Calculations on Ti₆CO₂ (P3̄1m, no. 162) with LDA yield a N(E) within ~0.2 eV of EF of 0.819 states/eV per atom.
With PBEsol, we obtain for VTaNbN₃ (P3m1, no. 156) (at 3 gigapascals) a N(E) within ~0.2 eV of EF of 0.586 states/eV per atom.
Calculations on Sc2FeGa4Ge2 (I4/mmm) with PBEsol+SOC yield a N(E) within ~0.2 eV of EF of 0.392 states/eV per atom.
With optB88-vdW, we obtain for VCr₇ (I4/mmm, no. 139) a N(E) within ~0.2 eV of EF of 0.638 states/eV per atom.
Calculations on Au₃Ag (Pmm2, no. 25) with PBEsol (remark: doubtful) yield a N(E) within ~0.2 eV of EF of 0.319 states/eV per atom.
Calculations on Zr3NiO (Cmcm) (+2.25% biaxial strain in the (010) plane) with PBEsol (remark: doubtful: the average over energy may be far from the value at the Fermi level itself, and can even change the other way) yield a N(E) within ~0.2 eV of EF of 0.681 states/eV per atom.
Calculations on ZrScCu (P4/nmm, no. 129) with MS-PBEl yield a N(E) within ~0.2 eV of EF of 1.123 states/eV per atom.
Calculations on CoN (Fm-3m) with MS-PBEl yield a N(E) within ~0.2 eV of EF of 0.496 states/eV per atom, an avg. Fermi velocity vF of 3.116 10⁵ m/s, a largest local magnetic moment (spin contribution) of 0.000 μ_B and a total energy per atom referenced to the zinc-blende (B3) structure of 67.38 meV atom⁻¹.
Calculations on Zr₃Pt (Cmcm, no. 63) with HSE06 yield a N(E) within ~0.2 eV of EF of 0.797 states/eV per atom, a Hill shear modulus of 36.15 GPa, a polycrystalline Young's modulus (Hill) of 98.11 GPa, a Hill-averaged Poisson ratio of 0.357, a longitudinal wave speed cL in a polycrystal of 4.220 km s⁻¹ and a transverse sound velocity vt of the polycrystalline aggregate of 1.989 km s⁻¹.
Calculations on L12 NbRu₃ (uniaxial strain ∥ [110]: -1.2%) with vdW-DF yield a N(E) within ~0.2 eV of EF of 1.133 states/eV per atom and an avg. Fermi velocity vF of 4.771 10⁵ m/s.
Calculations on Ti₃Si₅Ge (C2, no. 5) with HSE12 yield a N(E) within ~0.2 eV of EF of 0.297 states/eV per atom.
Calculations on YFe₂GeP (I4mm, no. 107) with AM05 yield a N(E) within ~0.2 eV of EF of 0.567 states/eV per atom.